{"compound": "ordered Sr₀.₅Ca₀.₅MoO₄", "space_group": "I4̄, #82", "system": "1 + 1 superlattice", "method": "PBEsol", "volume [Å^3/atom]": 13.6}
{"compound": "Fe₃TiHfAs₂", "space_group": "R3m, #160", "system": "2 + 2 superlattice", "method": "PBEsol", "volume [Å^3/atom]": 13.4}